Simulation summary

r2SCAN meta-GGA gives an O atom (bonded to 2 Ga and 1 Zn at 1.82 to 2.20 Å) in amorphous-phase InGaZnO4 (quenched structure 6, no defects) (remark: such values missed their lab check; a learned potential made the glass) a ¹⁷O C_Q of 5.63 MHz and a η (EFG) of 0.88.